Simulation summary

compound  symmetry  case  theory  result
Cu1 O2 S1 Si1  Pmc2_1  at p = 1 GPa  rVV10  density of states within about 0.2 eV of the Fermi energy 0.342 states/eV per atom; spin polarization around the Fermi energy -56.36 %
Ti2MoCu6  P6/mmm  -  optB88-vdW  density of states within about 0.2 eV of the Fermi energy 0.445 states/eV per atom
AgTi4  I4/mmm  on the lattice of AgAl4  vdW-DF-cx  density of states within about 0.2 eV of the Fermi energy 1.250 states/eV per atom
Ba1 Ge2 Pt1 Zn1  I-4m2  -  HSE03+SOC  density of states within about 0.2 eV of the Fermi energy 0.358 states/eV per atom
Cu1 Hf4 Ni1  P4/mmm  -  BLYP  density of states within about 0.2 eV of the Fermi energy 0.635 states/eV per atom
Ag1 Au4 Sn3  Pmm2  uniaxial strain ε = +1% along [001]  DFT (PBEsol)  density of states within about 0.2 eV of the Fermi energy 0.386 states/eV per atom
Ca2 Ge1 Pd1  Amm2  -  SCAN+rVV10  density of states within about 0.2 eV of the Fermi energy 0.568 states/eV per atom; mean Fermi velocity ⟨vF⟩ 4.171 10⁵ m/s
Hf1 In4 Ta1  P4/mmm  -2% (001) biaxial strain  r²SCAN-L  density of states within about 0.2 eV of the Fermi energy 0.416 states/eV per atom; ΔE vs. the undeformed cell 9.705 meV per atom; average in-plane stress (tensile positive) -3.920 GPa
C1 Ge1 Sn6  P3m1  +1.2% (0001) biaxial strain  HSE03  density of states within about 0.2 eV of the Fermi energy 0.230 states/eV per atom; ΔE vs. the undeformed cell 2.713 meV per atom; average in-plane stress (tensile positive) 1.198 GPa
In2 La1 Rh1  Cmcm  -  DFT (PBEsol)  density of states within about 0.2 eV of the Fermi energy 0.456 states/eV per atom
SnPtS2Se2  P-6m2  -  DFT-LDA  density of states within about 0.2 eV of the Fermi energy 0.475 states/eV per atom
HfTiCN  P-6m2  -  DFT-LDA  density of states within about 0.2 eV of the Fermi energy 0.328 states/eV per atom
Al4 Hf2 La1  I4/mmm  fixed LaNb2Al4 cell  HISS+SOC  density of states within about 0.2 eV of the Fermi energy 0.538 states/eV per atom
inverse Heusler Mn2NiGa  F-43m  -  HSEsol  density of states within about 0.2 eV of the Fermi energy 0.116 states/eV per atom; spin polarization around the Fermi energy 98.85 %; max. atomic spin moment ms 4.245 μ_B
Sr2AgMg  Amm2  on the lattice of Sr2AgZn  r2SCAN meta-GGA  density of states within about 0.2 eV of the Fermi energy 0.711 states/eV per atom; mean Fermi velocity ⟨vF⟩ 4.275 10⁵ m/s; Drude ħω_p (rms average over x, y and z) 3.782 eV; directionally averaged resistivity–mean free path product 19.13 10⁻¹⁶ Ω m²
P1 Sb1 Zn1  I2_12_12_1  -  DFT-LDA  density of states within about 0.2 eV of the Fermi energy 0.016 states/eV per atom